Computed values

Crystal & Symmetry & System & Method & Result \\
\hline
Ge$_{4}$TiW & F222 & - & DFT-PBEsol & electronic density of states near the Fermi level (within about 0.2 eV) 0.459 states/eV per atom \\
Sc2Co2Zn & Immm & - & DFT-HSE06 & electronic density of states near the Fermi level (within about 0.2 eV) 0.454 states/eV per atom \\
Mo5Pt4 & I4/mmm & (110) surface, 11.8 Å film & DFT (LDA) & electronic density of states near the Fermi level (within about 0.2 eV) 1.059 states/eV per atom \\
ScSnO2 & R-3m & - & DFT-r2SCAN & electronic density of states near the Fermi level (within about 0.2 eV) 0.098 states/eV per atom \\
Al$_{2}$LaPd$_{5}$(100) surface & I4/mmm & 8.3 Å film & DFT-r2SCAN & electronic density of states near the Fermi level (within about 0.2 eV) 0.446 states/eV per atom \\
Ag$_{4}$Al$_{5}$(100) surface & P-1 & 16.1 Å film & DFT-r2SCAN & electronic density of states near the Fermi level (within about 0.2 eV) 0.284 states/eV per atom \\
CoIrNi$_{2}$Sc$_{4}$(11-20) surface & R-3m & 4.4 Å film & BLYP & electronic density of states near the Fermi level (within about 0.2 eV) 0.761 states/eV per atom \\
La$_{3}$Pd$_{2}$Sn$_{4}$(010) surface & C2/m & 7.0 Å film & vdW-DF-cx & electronic density of states near the Fermi level (within about 0.2 eV) 0.966 states/eV per atom \\
Ca$_{2}$Cu$_{2}$Sn & C2/c & - & DFT-HSE06 & electronic density of states near the Fermi level (within about 0.2 eV) 0.204 states/eV per atom \\
CuGaMn & - & slab cut parallel to the (11-20) plane, about 8 Å thick, with Ni for the outermost Cu & DFT-PBEsol & electronic density of states near the Fermi level (within about 0.2 eV) 0.706 states/eV per atom; spin polarization around the Fermi energy -39.58 %; highest spin moment of any atom 3.433 μB \\
FeGeRh$_{2}$ & I4/mmm & - & DFT-HSE06 & electronic density of states near the Fermi level (within about 0.2 eV) 0.195 states/eV per atom; spin polarization around the Fermi energy 0.77 %; highest spin moment of any atom 3.553 μB \\
Co$_{5}$Mo(10-10) surface & P-62m & 15.1 Å film & DFT (LDA) & electronic density of states near the Fermi level (within about 0.2 eV) 1.431 states/eV per atom; spin polarization around the Fermi energy -33.36 %; highest spin moment of any atom 1.428 μB \\